PET-MAD-S 1.6 (machine-learned potential) predicts that BiPd (P63/mmc) has a formation enthalpy of -0.30 eV per atom.
SevenNet-0 (machine-learned potential) predicts that Pb2SSe (R-3m) has a formation enthalpy of -0.56 eV per atom.
PET-OMat-S (machine-learned potential) gives NaNiSe2 (C2/c) (remark: doubtful: it relaxed to a cell whose proportions differ from the given one's by over 8%) a formation enthalpy of -0.49 eV per atom.
rSCAN gives ScB3N4 (P-43m) a formation enthalpy of -0.77 eV per atom.
GGA-PBE gives Cu5S2Se2Te (R3m) a formation enthalpy of -0.12 eV per atom.
r²SCAN predicts that InCuO (Cmme) (remark: doubtful: it includes the strain energy of another functional's geometry) has a formation enthalpy of -0.55 eV per atom.
WC gives KBaTiNbO6 (F-43m) (remark: doubtful: it includes the strain energy of another functional's geometry) a formation enthalpy of -2.90 eV per atom.
AM05 predicts that YAlO3 (R-3c) (remark: doubtful: it includes the strain energy of another functional's geometry) has a formation enthalpy of -3.35 eV per atom. Experiment gives YAlO3 (perovskite, Pnma) a formation enthalpy of -1813.4 kJ/mol (298 K).